Computed values

compound; space group; theory; result
CrRuO₅; P2₁/c, monoclinic; r2SCAN+rVV10; "highest magnetic moment on any atom 0.89 Bohr magnetons; Js 0.00 T; abs(P(EF)) 0.00 %"
MgMn₄Ge₃; P4mm, tetragonal; r2SCAN; "highest magnetic moment on any atom 4.05 Bohr magnetons; Js 0.00 T; abs(P(EF)) 4 %; lowest energy among non-FM spin configurations, referenced to FM -64 meV per magnetic atom"